First-principles data

1. (001)-oriented nickel oxide hydroxide surface (Cm): r2SCAN+U surface energy 0.48 J/m²
2. (010)-oriented scandium monocarbide surface (Pnma): PBEsol surface energy 2.14 J/m²